Simulation summary

Rh$_3$IrAl$_4$ (P4/mmm, #123) / CHGNet 0.3.0 (machine-learned potential) / V/N 14 Å3/atom